Calculated properties

MoPt4 (I4/m), (100) surface, 6.2 Å film
functional: HISS
remark: doubtful: it includes the strain energy of another functional's geometry
surface energy per unit area: 2.91 J/m²

NiB₄(112̄0) surface (R3̄m), 10.1 Å film
functional: HSE06
remark: doubtful: it includes the strain energy of another functional's geometry
surface energy per unit area: 2.56 J/m²

orthorhombic yttrium indate(100) surface, 8.7 Å film
functional: HISS
VBM depth below vacuum: 7.27 eV

SrMg2O3 (Immm), (100) surface, 8.3 Å film
functional: r2SCAN+D3(BJ)-ATM
VBM depth below vacuum: 4.38 eV

SrZn3Ga9 (P-1), neutral Ga vacancy (12-fold site), 26-atom cell
functional: r2SCAN+SOC
remark: doubtful: a label or description may not fit the structure that was computed
electronic density of states near the Fermi level (within about 0.4 eV): 0.341 states/eV per atom

zirconium oxide (P4₂/nmc), Ba_Zr center, 1 in 16
functional: HSE06
substitutional energy: 7.00 eV

Ag₅ZnIn (P4/mmm), V_Zn[0] center, 28-atom cell
functional: r2SCAN+SOC
electronic density of states near the Fermi level (within about 0.4 eV): 0.324 states/eV per atom

Sr₂PtPd₃ (R3̄m), Ni_Pt center, 1 in 4
functional: HSE06
substitutional energy: 1.57 eV